At the r2SCAN level, Sc2NiAs (No. 38) shows a CIE 1976 lightness of 76, a CIE a* of -4, a b* coordinate in CIELAB colour space of 3 and a chroma (C*ab) of 5.